Computed values

Formula; Symmetry; Case; Method; Average distance from each atom to its closest neighbor [Å]; Mean distance between the scandium site and the 3 closest atoms [Å]
Al2BN4Sc; Amm2; in the GaAl2BN4 lattice; PBE+D3(BJ); 1.668; 1.828